{"formula": "ZnCdGeSe4", "sg": "#82", "xc": "PBEsol", "CBM effective mass [m0]": 0.11}
{"formula": "Na3Fr2I5", "sg": "#12", "xc": "HSE06", "CBM effective mass [m0]": 0.30}
{"formula": "Zn4CdMgSe4STe", "sg": "#1", "xc": "LDA", "CBM effective mass [m0]": 0.10}
{"formula": "SnAgBaNaTe2S2", "sg": "#5", "xc": "PBEsol", "CBM effective mass [m0]": 0.54}
{"formula": "NbNaK2O4", "sg": "#82", "xc": "MVS", "CBM effective mass [m0]": 0.66}
{"formula": "ordered In1.25Ga0.25Al0.5O3", "sg": "#1", "xc": "PBEsol", "CBM effective mass [m0]": 0.22}
{"formula": "Zn2CdBeS4", "sg": "#160", "xc": "r2SCAN", "CBM effective mass [m0]": 0.23}
{"formula": "InSb2O4Br", "sg": "#123", "xc": "LDA", "CBM effective mass [m0]": 0.24}
{"formula": "AuSr2LiO4", "sg": "#123", "xc": "r2SCAN", "CBM effective mass [m0]": 1.09}
{"formula": "Al2S2Se", "sg": "Imm2", "xc": "mBJ", "CBM effective mass [m0]": 0.46}
{"formula": "Al2CO", "sg": "I-42d", "xc": "HSE06", "CBM effective mass [m0]": 0.36}
{"formula": "Ga2CaAs2O7", "sg": "#155", "xc": "TASK", "CBM effective mass [m0]": 1.55}
{"formula": "Mg2Rb2H4ClF", "sg": "#139", "xc": "PBEsol+D3(BJ)-ATM", "CBM effective mass [m0]": 0.38}
{"formula": "ordered Ga0.8Al0.2P0.4As0.6", "sg": "#160", "xc": "r2SCAN", "CBM effective mass [m0]": 0.12}
{"formula": "ZnCd2SeSTe", "sg": "#5", "xc": "WC", "CBM effective mass [m0]": 0.06}
{"formula": "AlClIBr", "sg": "#1", "xc": "r2SCAN+D3(BJ)", "remark": "doubtful", "CBM effective mass [m0]": 0.98}
{"formula": "In3Na3Se4S2", "sg": "#12", "xc": "r2SCAN", "CBM effective mass [m0]": 0.17}
{"formula": "BaLi2SbP", "sg": "#107", "xc": "r2SCAN", "remark": "doubtful: the gap is so narrow that the bands may be inverted", "CBM effective mass [m0]": 0.40}
{"formula": "scandium tantalate (ScTaO4)", "sg": "#119", "xc": "r2SCAN+D3(BJ)-ATM", "CBM effective mass [m0]": 0.51}
{"formula": "GaNa2F5", "sg": "#123", "xc": "PBEsol+D3(BJ)", "CBM effective mass [m0]": 0.58}
{"formula": "LiSr2AgP2", "sg": "P-6m2", "xc": "AM05", "CBM effective mass [m0]": 0.40}
{"formula": "SrCaCdS3", "sg": "C2/c", "xc": "WC", "CBM effective mass [m0]": 0.25}
{"formula": "In2Sc2YN5", "sg": "#139", "xc": "PBEsol", "CBM effective mass [m0]": 0.32}
{"formula": "SnAg2BeTe4", "sg": "#82", "xc": "HISS+SOC", "CBM effective mass [m0]": 0.27}